## KSr4(BO3)3 (space group Ama2)
r2SCAN results
bulk modulus B: 84 GPa

## Y4AsS3 (space group I4/mmm)
r2SCAN results
bulk modulus B: 94 GPa

## PtIn5 (space group I4/mcm), no spin
r2SCAN+rVV10 results
bulk modulus B: 76 GPa

## Dy4CoCd (space group F-43m)
r2SCAN results
bulk modulus B: 61 GPa

## MgAl2Te4 (space group I-4)
r2SCAN results
bulk modulus B: 30 GPa

## CrCl2F (space group Immm)
r2SCAN+rVV10 results
bulk modulus B: 36 GPa

## KBPO4F (space group Cc)
r2SCAN results
bulk modulus B: 41 GPa

## LaIr2Si2 (space group P4/nmm)
r2SCAN results
bulk modulus B: 176 GPa